Q: What does r²SCAN-D4//ωB97X-D3(BJ) give for gaseous MoH(CO)2 (name: dicarbonylhydridomolybdenum) (remark: not checked against measurements; a ground state's spin is unsure)?
A: The ionization energy (adiabatic) is 7.65 eV, the adiabatic electron affinity E_ea is 1.63 eV and the vertical photodetachment energy of the anion is 2.71 eV.